Calculated properties

(111)-oriented rock-salt MgO/ZnO superlattice, 2 and 1 cation planes in turn, stress-free, space group P-3m1, pseudocubic axes a ≤ b ≤ c, single domain at 0 K and fixed strain by r²SCAN+rVV10 with PBEsol's Born charges and ε∞ (remark: not checked against measurements; r2SCAN+rVV10 misses the rise in permittivity seen in real (Be,Mg)O films) -> minimum principal static relative permittivity 11.8, middle eigenvalue of the static dielectric tensor 12.8, maximum principal static relative permittivity 12.8
a shorted capacitor of wurtzite Al0.67Sc0.33N (0001) on Mo(110) and under W(110), 8 cation planes thick, ordered alloy with zigzag chains of the rarer cation, bcc Mo and bcc W strained to fit the film, abrupt single-domain model, polarized toward the top interface by r²SCAN+rVV10 (remark: not checked against measurements) -> P_z(mid-film structure) − P_z(layered hexagonal) at zero field 109.4 μC/cm², D (mid-film) 110.6 μC/cm², mid-film strain along the film normal, referenced to bulk with identical in-plane lattice constants 0.4 %, bulk value of the average out-of-plane cation–anion polar shift 0.50 Å
wurtzite AlN, titanium–beryllium defect pair (Ti_Al–Be_Al), charge +1, spin 1/2, about Cs symmetry, nucleus: Ti with 4 N at 1.91 Å, part of the defect, 5.0 Å from the atom with the most spin by DD-PBE0 on HSE06 geometries (remark: transition-metal guests' couplings missed their lab check) -> isotropic hyperfine parameter a for ⁴⁷Ti -1.92 MHz, axial component of the ⁴⁷Ti hyperfine tensor, (A∥ − a_iso)/2 -0.15 MHz
interstitial Cu near the a-SiO2/a-InGaZnO4 interface, 0.2 Å into the amorphous InGaZnO4 from interface 2, bonded to 4 O at charge +3, bonded to 2 O at charge +1, Fermi level at the VBM of amorphous InGaZnO4, against fcc Cu by HSE06 (remark: one site in one model; not converged with the cell's size; a hybrid's energy for a metal is a doubtful reference; not checked against measurements) -> E_f (q = +3) -3.77 eV, E_f (q = +2) -4.07 eV
H-decorated Au_Si near the (001) Si–SiO2 interface, 3.6 Å into the Si from interface 1 by r2SCAN (remark: one site in one model; not checked against measurements) -> 0/-1 CTL with respect to the VBM of Si 0.64 eV
wurtzite ZnO, zinc-site lead, net spin 1 μB at charge +1 and 0 μB at charge 0 by HSE06 (remark: such barriers missed their lab check, and real ones can be far lower) -> ΔE_b for electron capture, q = +1 (classical, from potential energy curves along the configuration coordinate) 0.05 eV, activation barrier for capture of an electron at charge +1, Marcus model 0.03 eV, hole capture barrier E_b (classical, CCD, initial charge state q = 0) 0.19 eV, E_b (Marcus), hole capture, q = 0 0.19 eV
TaN in P-6m2, Hf on Ta's site by RPBE on r²SCAN geometries (remark: not checked against measurements) -> heat of solution of hafnium (references: bulk Hf and bulk Ta) -0.32 eV
InP in F-43m, interstitial Cu at the perfect screw dislocation, Burgers vector 1/2⟨110⟩, line along ⟨110⟩, core structure: glide set, reconstructed with a double period, one defect per 16.7 Å of line by r2SCAN (remark: this method missed its lab check in Si; the core shifts or is rebuilt, so it depends on the defects' spacing) -> E_b to the dislocation (E_b > 0 attractive), E_F − E_VBM = 0.25 eV 0.86 eV, E_b to the dislocation (E_b > 0 attractive), E_F − E_VBM = 0.93 eV 1.07 eV
bare (100) surface of MgO, ordered monolayer of the phosphonic acid C10H6F17O3P (R-PO(OH)2 → RPO3H* + H*, R = 1H,1H,2H,2H-perfluorodecyl, H* on a surface anion), 2.84 molecules per nm², 1 per cell by rev-vdW-DF2 (remark: this kind of calculation missed its lab check) -> monolayer thickness (top atom of the uncoated surface to top atom of the molecules, excluding H) 13.6 Å
wurtzite GaN in P63mc, Li on Ga's site next to O on N's site, charge +1, spin 1, about C1 symmetry, nucleus: Li with 1 O at 1.91 Å and 3 N at 1.94 to 2.31 Å, part of the defect, 2.23 Å from the atom with the most spin by HSE06 -> ⁷Li A-tensor eigenvalue with the smallest absolute value -0.01 MHz, intermediate-magnitude principal value of the ⁷Li hyperfine tensor -1.31 MHz, largest-magnitude principal component of the ⁷Li HFC tensor -5.21 MHz
CoSi2 in Fm-3m, added Ag atom, having taken the site of one Co, which it pushed off by r2SCAN -> displacement of the Ag atom from the nearest ideal Co lattice site 0.03 Å
alpha-Al2O3 in R-3c, lanthanum–gallium defect pair (La_Al–Ga_Al), charge -1, spin 1/2, about C1 symmetry, nucleus: Ga with 5 O at 1.98 to 2.26 Å, part of the defect and with the most spin by DD-PBE0 on HSE06 geometries (remark: this charge is never the stable one) -> ⁶⁹Ga nuclear quadrupole coupling eQV_zz/h -17.9 MHz, ∫(ρ↑ − ρ↓) dV over the atom's Voronoi cell 0.456 electrons
HfZrO4 in P-1, As on O's site, an ordered alloy, on the 2i site with 1 Hf + 2 Zr + 1 O neighbours at a mean 2.20 Å by r2SCAN -> on-site magnetic moment of As in the +2 charge state, integrated over the PAW sphere 0.30 Bohr magnetons
bare Pd(111) slab, Cl atom (bonded to 3 Pd of the surface) of the adsorbed product of the step WCl5 → WCl4* + Cl*, coverage 0.95 per nm² by RPBE ΔSCF on r²SCAN+rVV10 geometries (remark: its lab check passed, but had no case like this; the product may have lower forms) -> Cl 2p3/2 core-level binding energy relative to E_F (calibrated against one experimental peak) 198.06 eV
reaction Mo(CH2CHCH2)Cp(CO)2* → MoCp(CO)2* + CH2CHCH2* on Mo(110) precovered with 9.1 NH per nm², 1.75 nm² cell by harmonic transition-state theory on r²SCAN+rVV10//rev-vdW-DF2 (remark: the same calculation in rev-vdW-DF2 missed its lab check on clean surfaces' barriers; the layer has a lower arrangement that the search missed; the layer rearranges into a higher form than its reference, and a lower one may exist; the barrier may be far too high, as the top wasn't joined to the reactant; no saddle, as the path falls straight to the products; may be too fast, as any rise to the separated fragments isn't counted) -> log10 of the forward rate coefficient in s⁻¹ at 200 °C 10.8, log10 of the forward rate coefficient in s⁻¹ at 300 °C 11.2, log10 of the forward rate coefficient in s⁻¹ at 400 °C 11.5, common logarithm of the reaction probability per surface collision from the gas phase at 300 °C, layer blocking not included 0.0
oxygen-vacancy–nitrogen complex near the interface of a-Al2O3-capped β-Ga2O3(-201), 0.7 Å into the amorphous Al2O3 from interface 2 by HSE06 (remark: one site in one model) -> total spin magnetisation in charge state +4 1 Bohr magnetons, shortest bond distance from the N atom, to a neighbouring O, charge state +4 1.285 Å, IAO partial charge on N (charge state +4) 0.16 e, largest atomic Hirshfeld spin population, on N, charge state +4 0.55 Bohr magnetons